dissociative electron ionisation of an isolated OsOCl₂ molecule into OsOCl⁺, atomic chlorine and 2 outgoing electrons by B2GP-PLYP-D3(BJ)//ωB97X-D3(BJ) (remark: not checked against measurements; includes a large, rough spin-orbit shift; a ground state's spin is unsure) → thermochemical reaction threshold ΔE(0 K) 13.18 eV
non-crystalline Si₃N₄ with 4.3 surface NH₂ and 4.3 surface NH per square nanometer, reaction [C5H7O2]* + Ru(chd)(CO)3 → [C5H7O2]Ru(chd)(CO)2* + CO (Ru(chd)(CO)3 = tricarbonyl(1,3-cyclohexadiene)ruthenium) at a full inhibitor layer of acetylacetone (enol) (bound by Hacac + NH2* → C5H7O2* + NH3; 3.4 per nm²), 1.16 nm² supercell, gas pressure 10 Pa by transition-state theory on optB88-vdW//r²SCAN+rVV10 (remark: not checked against measurements; its edge-sharing tetrahedra may be unusually reactive; no saddle was found; one patch of a glass that a learned potential made; the products lie above the transition state; the slab has a lower form; with estimated vibrations) → log10 of the net turnover frequency in s⁻¹ at 150 °C, neglecting competing reactions -7.2, log10 of the net turnover frequency in s⁻¹ at 250 °C, neglecting competing reactions -5.8, log10 of the net turnover frequency in s⁻¹ at 350 °C, neglecting competing reactions -4.9
TiO₂:Al (rutile, 2 Al_Ti + 1 V_O in 16 f.u.), most stable configuration found, (101)-oriented film pseudomorphic on SnO₂, P1 symmetry, axes of the ideal rutile cell by DFT (LDA) (remark: the same calculation in r2SCAN+rVV10 missed its lab check; the rutile cell can't hold a distortion that may lower it; for one orientation of the dopants; r2SCAN+rVV10 missed a lab check of how strain shifts anatase's soft mode; undoped rutile TiO2 comes out much too soft) → soft-mode frequency (E ∥ a) 56 cm-1, frequency of the b-polarised soft phonon 56 cm-1, soft-mode frequency along the c axis 56 cm-1, ratio of the soft-mode dielectric strength to the ionic permittivity along a 0.63, fraction of the b-axis ionic permittivity due to the soft mode 0.59, soft-mode fraction of the ionic dielectric constant along c 0.16
a-InGaZnO₄ obtained at a quenching rate of 3 K ps⁻¹, O atom (bonded to 1 In, 1 Ga and 2 Zn; 2.82 Å from the defect) at interstitial H (charge +1; as a hydroxyl; nearest metals Ga at 2.3 Å, Zn at 2.4 Å, Zn at 2.5 Å, Ga at 2.6 Å and Zn at 3.2 Å) by LAK on r²SCAN geometries (remark: such values missed their lab check; a learned potential made the glass) → ¹⁷O NMR quadrupolar coupling parameter C_Q 2.35 MHz
neutral Ru atom interacting with a neutral Ir atom in vacuum, ΔE = E_pair − ΣE_atom, lowest electronic state identified by scalar-relativistic LDA (remark: not checked against measurements; lacks spin-orbit coupling, which matters here) → interaction potential at an internuclear distance of 1.8 Å -3.517 eV, interaction potential at an internuclear distance of 2 Å -5.719 eV
wurtzite GaN [P63mc], interstitial N, in its lowest form at each charge by DFT-r2SCAN (remark: not checked against measurements) → (0/+) level relative to the valence band maximum 1.46 eV, pressure coefficient of the (+1/0) transition level relative to the valence band maximum -6 meV/GPa, pressure coefficient of the (+1/0) transition level relative to the conduction band, as depth below the CBM 42 meV/GPa
C [Fd-3m], interstitial As by DFT-HSE06 (remark: a lower state may be missing; a charge may not be stable; a further charge may be stable; this method missed its lab check) → maximum stable charge state 1 e
an isolated pair of neutral Xe and Au atoms, lowest electronic state found, relative to the separate atoms by scalar-relativistic LDA (remark: not checked against measurements) → interaction potential at an internuclear distance of 0.4 Å 8990.8 eV, interaction potential at an internuclear distance of 0.45 Å 6288.2 eV, interaction potential at an internuclear distance of 0.5 Å 4555.3 eV, interaction potential at an internuclear distance of 0.6 Å 2549.1 eV, interaction potential at an internuclear distance of 0.7 Å 1475.6 eV, interaction potential at an internuclear distance of 0.8 Å 889.8 eV
diamond cubic Si [Fd-3m], Se on Si's site next to a vacancy of Si, charge -1, spin 1/2, about Cs symmetry, nucleus: Si with 4 Si at 2.37 to 2.43 Å, 2.43 Å from the atom with the most spin, mean of 2 alike by DFT-HSE06 (remark: sensitive to the k-mesh; rough, as it's sensitive to the k-mesh; the isotropic part lacks core polarization) → isotropic ²⁹Si hyperfine parameter A_iso -58.4 MHz, anisotropic ²⁹Si hyperfine constant b (A∥ = a + 2b) -5.99 MHz
a-In–Ga–Zn–O with cation ratio In:Ga:Zn = 3:1:1, In atom (bonded to 6 O; to 5 O without the defect; 3.35 Å from the defect) at an O vacancy holding one H (charge +1; as H on metal; the missing O was bonded to 2 In and 1 Zn; nearest metals In at 1.8 Å, Zn at 1.9 Å, In at 2.1 Å, In at 3.3 Å and Zn at 3.4 Å) by DFT-r2SCAN (remark: not checked against measurements; a learned potential made the glass; includes a lasting rearrangement of the glass; without the cell's charged background, about 0.2 eV higher per unit of positive charge; with the core hole its sign may differ) → In 1s binding energy shift in the initial-state approximation, relative to the In mean in the pristine film 0.38 eV, defect-induced initial-state shift in the In 1s binding energy of the same atom -0.09 eV
H-free amorphous silicon oxycarbide with 9 at.% C (Si₄₂C₁₀O₆₄ model), one NH3 molecule, deepest energy well in a single cell, centered 2.31 Å from the closest atom of the undisturbed matrix, with a closest contact of 2.00 Å between N and Si by r²SCAN on r²SCAN+rVV10 geometries (remark: not checked against measurements; the glass is a bond-switching model; for the intact gas, which may also react with the glass) → energy of solution from the gas phase (negative if energetically favourable) -0.86 eV
amorphous hydrogenated silicon carbonitride (a-SiCN:H) containing 39 at.% hydrogen (Si₃₆N₂₂C₂₈H₅₄ model), reaction Si-H + CH3OH → Si-OCH3 + H2 of one molecule with one Si-H bond, at one 1.49 Å bond picked for a low product, with the attacked Si bonded to 1 H, 1 N and 2 C, and the leaving H to 1 Si, in the product by r²SCAN+rVV10 (remark: the glass is a bond-switching model) → atoms-in-molecules (AIM) charge on the Si undergoing attack 2.98 e, net atomic charge of the molecule's O from Bader analysis -1.39 e
[Ru(C₂H₆O₇P₂)(H₂O)₄]⁺(aq), octahedral, doublet, ligand bound by 2 phosphoryl O, protonated at alcohol O and phosphoryl O ×2; ligand, in any protonation state: 1-hydroxyethane-1,1-diphosphonate by ωB97M-V/SMD//B3LYP-D4 with no outer waters → HOMO energy level (E_HOMO) -9.784 eV, LUMO energy (may be a diffuse state) -1.201 eV, gas-to-solution transfer energy (continuum solvent model) -422.3 kJ/mol, dipole moment relative to the centre of mass 20.07 D
a-In–Ga–Zn–O with cation ratio In:Ga:Zn = 3:2:1, O atom (neighbours Ga at 1.87 Å (which has 3 O), In at 2.06 Å (6 O), In at 2.11 Å (6 O); 3.18 Å from the defect) at an O vacancy holding one H (charge -1; as H on metal; the missing O was bonded to 3 In and 1 Ga; nearest metals Ga at 1.6 Å, In at 1.7 Å, In at 2.3 Å, In at 2.5 Å and Ga at 3.7 Å) by LAK on r²SCAN geometries (remark: such values missed their lab check; a learned potential made the glass; it may ionize in a larger cell; metals trap two of the electrons, and in HSE06 such forms are almost never as stable as charge +1) → ¹⁷O NMR quadrupolar coupling parameter C_Q 4.21 MHz, electric field gradient asymmetry parameter 0.20
polar orthorhombic (Pca21) ZrO2 with Nb on 12.5% of the cation sites and compensating vacancies on 3.12% of the cation sites, stress-free, one quasi-random Zr27Nb4O64 cell, lowest unconstrained path found for polarization reversal in 32 formula units by DFT-r2SCAN (remark: not checked against measurements) → activation barrier for ferroelectric switching 26.4 meV per formula unit
a-In–Ga–Zn–O with cation ratio In:Ga:Zn = 4:1:1, O atom (neighbours In at 2.10 Å (which has 5 O), In at 2.12 Å (5 O), In at 2.12 Å (5 O), In at 2.52 Å (6 O); 2.74 Å from the defect) at an O vacancy (charge +2; the missing O was bonded to 3 In and 1 Zn; nearest metals In at 2.3 Å, In at 2.4 Å, In at 2.4 Å, Zn at 2.7 Å and Ga at 3.6 Å) by HSE06 ΔSCF on r²SCAN geometries (remark: not checked against measurements; a learned potential made the glass; includes a lasting rearrangement of the glass; without the cell's charged background, about 0.2 eV higher per unit of positive charge) → O 1s core-level binding energy shift relative to the O average in the defect-free film 0.22 eV
bare Ru(0001), reaction Ru(EtCp)2 → C14H17Ru* + H* (by C-H scission; Ru(EtCp)2 = bis(ethylcyclopentadienyl)ruthenium) at a full inhibitor layer of benzenethiol (bound by PhSH → C6H5* + S* + ½ H2; 1.9 per nm²), less one molecule per cell,, 1.57 nm² cell by r²SCAN+rVV10 (remark: not checked against measurements; an unconfirmed saddle; the inhibitors move aside, over an unknown barrier) → transition-state energy relative to the separated reactants -0.45 eV, transition-state energy relative to the adsorbed state 1.19 eV, increase in TS energy caused by the inhibitor, relative to the uninhibited surface, each at its best site 1.84 eV
zinc-blende GeSi, nitrogen incorporated on the germanium sublattice (N_Ge), 1×10²⁰ cm⁻³ of off-center nitrogen in the -1 charge state, ordered host model, no scattering by free electrons or holes by r²SCAN + T-matrix and Boltzmann transport (remark: this method missed its lab check on dopants that give free carriers; the real, disordered material conducts heat much less well; its structure depends on the supercell's size) → mean phonon-defect scattering rate τ⁻¹ at a frequency of 0.5 THz 0.14 ns⁻¹, mean phonon-defect scattering rate τ⁻¹ at a frequency of 1 THz 3.1 ns⁻¹, mean phonon-defect scattering rate τ⁻¹ at a frequency of 1.5 THz 39 ns⁻¹, mean phonon-defect scattering rate τ⁻¹ at a frequency of 2 THz 220 ns⁻¹, mean phonon-defect scattering rate τ⁻¹ at a frequency of 3 THz 66 ns⁻¹, mean phonon-defect scattering rate τ⁻¹ at a frequency of 4 THz 110 ns⁻¹
Al-terminated D513 Ni2Al3(0001) with a flat, clean surface, termination with the outermost layer 1.00 Å above the (Ni) layer beneath it, primitive surface unit cell by DFT-r2SCAN (remark: not checked against measurements) → electron interband reflection coefficient 0.11
the reaction Hf(NH2)Cl* → HfCl* + NH2* on Hf/N-terminated HfN(100) by r²SCAN+rVV10//rev-vdW-DF2 (remark: this method puts whole depositions too far uphill; the program warned about an electronic state) → reaction energy at infinite separation of the adsorbed species 1.36 eV
VF3 [R-3c] by rev-vdW-DF2 (remark: not checked against measurements; open d shells are described poorly without a U) → Gibbs formation energy at 200 °C under 1 bar F₂, from solid V, harmonic phonons -2.648 eV per atom, Gibbs formation energy at 300 °C under 1 bar F₂, from solid V, harmonic phonons -2.586 eV per atom, Gibbs formation energy at 400 °C under 1 bar F₂, from solid V, harmonic phonons -2.525 eV per atom
AlN(10-10), with one NH2 on each top Al and one H on each top N, etch step *NH + HBr(g) → Br (held as an anion, near the surface but with no covalent bond to it) + *NH-H (HBr splitting its H-Br bond), A = 0.93 nm² per surface cell by r²SCAN+rVV10 (remark: not checked against measurements; other bonds change too) → reaction energy relative to the separated reactants -1.68 eV
unsupported (110) nanosheet comprising 5 cationic layers of t-HfO₂ (P42/nmc), indices based on a 3.6 × 3.6 × 5.2 Å unit cell, bare surfaces, symmetry preserved by r²SCAN+rVV10 (remark: not checked against measurements; keeps its phase only while its symmetry is held) → bond length averaged over cation layer 1 as counted from each of the two surfaces 2.073 Å, bond length averaged over cation layer 2 as counted from each of the two surfaces 2.141 Å, bond length averaged over cation layer 3 as counted from each of the two surfaces 2.127 Å
Ir [Fm3̄m], isolated 0.67 nm thick (111) slab, 3 layers of atoms, upper face decorated with ordered oxygen adatoms at an areal density of 7.8 nm⁻² by RPBE on rescaled r²SCAN geometries (remark: not checked against measurements) → oxygen adsorption energy ΔE_ads per adatom (referenced to ½ O₂, negative if favorable, without zero-point correction) -1.26 eV
(101) surface of α-cristobalite SiO₂ with a single-silanol density of 4.9 nm⁻², Cl atom (in Cl3H2HfO3Sn; bonded to Hf; accepting an H bond from O; one of 3 alike) of the adsorbed product of the step Sn-O-H* + HfCl4 → Sn-O-HfCl3* + HCl (earlier: SnCl4 binds at O-H and loses Cl as HCl, then H2O replaces the grafted group's Cl with OH, releasing HCl (three times)), surface coverage 0.61 nm⁻² by PBEsol ΔSCF on r²SCAN+rVV10 geometries (remark: not checked against measurements; the product may have lower forms) → Cl 2p3/2 CLS vs. Hf-bonded Cl in gas-phase HfCl₄ -1.29 eV
amorphous Al2O3 with 7.2 F per nm², surface Al atom (bonded to F and 3 O, and to C of the adsorbate; 1.5 Å below the adsorbate-free surface's top heavy atom) beside intact adsorbed GaMe3, coverage 0.90 per nm² by r²SCAN ΔSCF on r²SCAN+rVV10 geometries (remark: its lab check passed, but had no case like this; one small patch, and a learned potential made the glass; the surface is metastable, as it has a lower form; its calibration, in a metal, may not carry over; at best metastable, as a reacted form is lower; a bond of the surface opens) → binding energy Eb of the aluminum 2p3/2 level with respect to the vacuum level of the surface without adsorbates (calibrated to one measured line) 81.93 eV
gas-phase reaction GeMe3(iPr-amd) → GeMe3 + iPr-amd, iPr-amd: N,N'-diisopropylacetamidinato by ωB97M(2)//PBE0-D3(BJ) (remark: not checked against measurements) → reaction enthalpy for bond cleavage at 298 K 328.1 kJ/mol
a-GaZnO (Ga:Zn = 1:1), Zn atom (bonded to 5 O at 1.97 to 2.43 Å), sample 1, generated by quenching, no defect introduced by DFT-r2SCAN (remark: such values missed their lab check; a learned potential made the glass) → ⁶⁷Zn quadrupole coupling C_Q (eQV_zz/h) -7.9 MHz, electric field gradient asymmetry parameter 0.71
dissociation of adsorbed BHCl₂ into adsorbed BCl₂ and H on Mo(111) by rev-vdW-DF2 (remark: further bonds break past the saddle) → TS B···H distance (bond cleavage) 1.92 Å, ν_imag of the transition state (magnitude, slab frozen) 173 cm-1, transition-state net Bader charge of the adsorbate -1.01 e, ZPE correction to Ea,fwd -0.10 eV
RhSi [P2₁3], free-standing [111] nanowire (d = 1.04 nm), periodic Rh₂₇Si₂₇ cell of 54 atoms, current parallel to the wire, at 300 K by PBEsol on rescaled r²SCAN geometries (remark: not checked against measurements; partly reconstructed from the ideal cut) → ballistic conductance at -0.2 eV relative to the Fermi level 1.43 G₀, ballistic conductance at -0.1 eV relative to the Fermi level 0.999 G₀, ballistic conductance at +0.1 eV relative to the Fermi level 1.34 G₀, ballistic conductance at +0.2 eV relative to the Fermi level 1.73 G₀
Co substituting for Si at the coincidence interface of Si-terminated CoSi2(111) with Si-terminated 3C-SiC(111), substituting on the most compressed Si site, one antisite atom per 1.10 nm², matched at 9:13 surface cells, rotated by 13.9°, SiC strained by 1.5% and 1.5% by DFT-r2SCAN (remark: not checked against measurements; an idealized interface, with no sites tried inside the SiC; the antisite atom relaxes over 1 Å off that site) → segregation energy E_seg (zero: solute substituting in bulk CoSi₂, negative: bound) 0.72 eV
the reaction SiHF3* → SiF3* + H* on Rh(211) by harmonic transition-state theory on RPBE//rev-vdW-DF2 (remark: the path may rise further; it probably has a faster way to split; only an estimate, as no saddle converged) → log10 of the reverse rate constant in s⁻¹ at 300 °C, per site at unit coverages 3.0, log10 of the reaction probability per gas-surface collision at 300 °C -4.2